Compound & Space group & System & Functional & Remark & ¹⁷O principal hyperfine coupling constant (smallest in magnitude) [MHz] & Intermediate-magnitude principal value of the ¹⁷O hyperfine tensor [MHz] & Largest-magnitude principal value of the ¹⁷O hyperfine tensor [MHz] & Core-polarisation term of the isotropic ¹⁷O HFCC [MHz] \\
\hline
theta-aluminum(III) oxide & - & gallium incorporated on the aluminum sublattice adjacent to interstitial hydrogen, charge 0, spin 1/2, on the Al site with 4 O at a mean 1.77 Å, about C1 symmetry, nucleus: O with 1 Ga at 1.83 Å and 2 Al at 1.83 to 1.86 Å, 2.24 Å from the atom with the most spin & hybrid DFT (HSE06) & this charge is never the stable one & -41.2 & -41.5 & -67.8 & 6.31 \\
baddeleyite (zirconium(IV) oxide) & - & nitrogen incorporated on the oxygen sublattice adjacent to yttrium incorporated on the zirconium sublattice, charge -1, spin 1/2, on the O site with 4 Zr at a mean 2.21 Å, about C1 symmetry, nucleus: O with 2 Zr at 2.01 to 2.10 Å and 1 Y at 2.18 Å, 2.68 Å from the atom with the most spin & hybrid DFT (HSE06) & this charge is never the stable one & -2.74 & -2.89 & -17.2 & 3.71 \\
monoclinic hafnium(IV) oxide & P2$_{1}$/c & carbon incorporated on the oxygen sublattice adjacent to lanthanum incorporated on the hafnium sublattice, charge 0, spin 1/2, on the O site with 4 Hf at a mean 2.20 Å, about C1 symmetry, nucleus: O with 3 Hf at 2.02 to 2.14 Å, 4.49 Å from the atom with the most spin & hybrid DFT (HSE06) & - & -9.11 & -9.17 & -16.6 & 1.91 \\